First-principles data

Hf5AlPb2 (space group I4/mcm), (101) surface, 12.3 Å film | optPBE-vdW | calculated electronic band gap: 0.00 eV
Co7IrGe8 (space group R3) | HSE06 | calculated electronic band gap: 0.00 eV
Ba4AsP (space group P4/mmm), (101)-oriented surface, 17.6-Å-thick slab | HSE06 | calculated electronic band gap: 0.00 eV
Ta4C2N (space group R-3m), (11-20) surface, 4.7 Å film | r2SCAN | calculated electronic band gap: 0.00 eV
GaIn2AlP3Sb (space group Pm) | HSE06 | calculated electronic band gap: 1.11 eV
GaPtBa (space group P4/nmm), (100)-oriented surface, 11.6-Å-thick slab | PBEsol | calculated electronic band gap: 0.00 eV
Fe4ZrGe2 (space group P42/mnm) | HSE06 | calculated electronic band gap: 0.00 eV
Sb2OS2 (space group Cmc21), (110) surface, 14.8 Å film | HSE06 | calculated electronic band gap: 2.26 eV
Bi2RuNaO6 (space group P21/c), (001)-oriented surface, 8.0-Å-thick slab | HSE06 (remark: not the ground state) | calculated electronic band gap: 1.85 eV
VCu3SeS3 (space group R3m) | HSE06 | calculated electronic band gap: 2.02 eV
AgV4Te8 (space group F-43m), (001)-oriented surface, 10.9-Å-thick slab | PBEsol+DMFT | calculated electronic band gap: 0.00 eV
hafnium triselenide (HfSe3) (space group P21/m), two-dimensional structure, 1 monolayer | LDA (VWN) | calculated electronic band gap: 0.42 eV; vs expt.: bulk HfSe3 (ZrSe3 type, P21/m): optical gap 1.02 eV (diffuse reflectance spectroscopy)
ZnMgSi2O6 (space group C2/c), (110)-oriented surface, 12.9-Å-thick slab | HSE12 | calculated electronic band gap: 5.63 eV
MoTaSi (space group Ima2), (010)-oriented surface, 9.0-Å-thick slab | PBEsol | calculated electronic band gap: 0.00 eV
WMoGe2 (space group P-6m2), (11-20) surface, 9.5 Å film | r2SCAN+SOC | calculated electronic band gap: 0.00 eV
NiIrSrSb2, (100)-oriented film, approximately 11 Å thick, indexed in the ordered unit cell, with Rh on the outermost Ir sites | r2SCAN | calculated electronic band gap: 0.00 eV
SnPdS (space group P213) | HSE06 | calculated electronic band gap: 0.35 eV
CrW5 (space group C2/m), (100)-oriented surface, 9.3-Å-thick slab | r2SCAN | calculated electronic band gap: 0.00 eV
InPt5 (space group C2/m), (100)-oriented surface, 9.2-Å-thick slab | PBEsol | calculated electronic band gap: 0.00 eV
HfNiGe (space group P63mc), (10-10) surface, 3.5 Å film | r2SCAN | calculated electronic band gap: 0.00 eV
yttrium zirconate (Y2Zr2O7) (space group C2/m), (010)-oriented surface, 9.4-Å-thick slab | HSE06 | calculated electronic band gap: 5.12 eV
MnCaSb2 (space group P4/nmm), (101)-oriented surface, 7.9-Å-thick slab | PBEsol (remark: not the ground state) | calculated electronic band gap: 0.00 eV
Ta4CN (space group C2/m) | r2SCAN | calculated electronic band gap: 0.00 eV
Sn2Cd2PbSeTe4 (space group Cmmm) | HSE06 | calculated electronic band gap: 0.00 eV
Sc2GeS (space group R-3m), (10-10)-oriented surface, 6.4-Å-thick slab | HSE06 | calculated electronic band gap: 0.00 eV
MgK2GeS4 (space group C2) | r2SCAN+D3(BJ) | calculated electronic band gap: 3.44 eV
ZnBeTeS (space group Cm) | DD-RSH-CAM | calculated electronic band gap: 2.63 eV
Bi2In2CuAg (space group F222) | r2SCAN+SOC | calculated electronic band gap: 0.00 eV
TlHg, (110)-oriented film, thickness: approx. 11 Å | WC | calculated electronic band gap: 0.00 eV
Zn4Cu4Ca (space group I4/m), (101)-oriented surface, 7.6-Å-thick slab | HSE03 | calculated electronic band gap: 0.00 eV
InCu5 (space group P-62m), (10-10)-oriented surface, 15.9-Å-thick slab | PBEsol | calculated electronic band gap: 0.00 eV
low-temperature orthorhombic NaCN (space group Pmmn), (001) surface, 9.7 Å film | HSE06 | calculated electronic band gap: 6.12 eV